Simulation summary

Formula & Space group & Theory & Result \\
\hline
SrCaInGa & F-43m & r²SCAN & DOS at EF 0.47 per eV per atom \\
Cu2MnSnSe3S & Cm, #8 & r²SCAN & Mn spin moment magnitude (with SOC) 4.17 μB \\
TiTa5Nb6 & Immm, #71 & r²SCAN & Ta–Nb nearest-neighbor distance 2.84 Å; Ti–Nb nearest-neighbor distance 2.87 Å \\
NaCmF4 & P3, #143 & HSE06 & computed min. direct gap 7.46 eV; computed Eg (with SOC) 6.41 eV \\
ScPtZnAl & F-43m, #216 & r²SCAN & volume-normalized absorption cross section of a small nanosphere in water (400–700 nm) 18 μm²/μm³; volume-normalized absorption cross section of a small nanosphere in water (700–1350 nm) 2.5 μm²/μm³ \\
CsRbZnI4 & P21/m & r2SCAN+rVV10 & Zn–I nearest-neighbor distance 2.59 Å; Rb–I nearest-neighbor distance 3.63 Å; Cs–I nearest-neighbor distance 3.82 Å \\
BaAgScTe3 & P21/m & r2SCAN+rVV10 shifted to the HSE06 gap & principal refractive index at 589 nm (28° from a) 3.27; nb(589 nm) 3.56; principal index of refraction at λ = 589 nm with vibration direction 45° from c 3.78 \\
Ba3AlBi3 & Cmce, #64 & r2SCAN+rVV10 & average Bader volume per Ba atom 31.9 Å³; average Bader volume per Al atom 13.4 Å³; average Bader volume per Bi atom 57.7 Å³ \\